First-principles data

Calculations on trigonal Al2Ga3InN6 (space group P3m1) ((0001) plane strained biaxially by +2.25%) with PBE+D4 yield an electron effective mass m* of 0.17 m_0. Calculations on cubic NbBiK2O6 (space group Fm-3m) with DFT-PBEsol yield an electron effective mass m* of 0.25 m_0. With GLLB-SC, we obtain for monoclinic ordered SnGe0.5Si1.5N4 (space group Pm) an electron effective mass m* of 0.35 m_0. Calculations on CdBe3SSe3 (space group R3m) with DFT-PBEsol yield an electron effective mass m* of 0.78 m_0.